In2ScAlN4 (space group P3m1), using the In2GaAlN4 cell parameters by r²SCAN -> calculated energy band gap 1.27 eV
TaNb2N3 (space group P21/m), uniaxial strain ∥ [001]: +2%, transverse dimensions constant by r²SCAN -> N(E) within ~0.4 eV of EF 0.412 states/eV per atom, E_strain 4.808 meV/atom, σ (uniaxial, tension positive) 6.726 GPa
Mg2Ni (space group I4/mcm) by LAK (remark: doubtful: it includes the strain energy of another functional's geometry) -> total-energy difference E − E_P6222 2.03 meV/atom
HZO (space group Pc), (001) in-plane biaxial strain of -0.5% by GLLB-SC -> electron band mass 2.35 m_0
lead(II) oxide (space group Fm-3m) by rev-vdW-DF2 -> total-energy difference E − E_Pbcm 142.8 meV/atom
rock salt lithium chloride (space group Fm-3m), (001) in-plane biaxial strain of +2% by r²SCAN+D3(BJ) -> E_strain 2.573 meV/atom, half-trace of the in-plane stress tensor (compression negative) 1.327 GPa
MgCaO2 (space group R-3m) by HSE06@PBE -> calculated energy band gap 6.18 eV
Ba2HfO4 (space group I4/mmm) by GGA-PBE -> average volume per atom 17.1 Å³/atom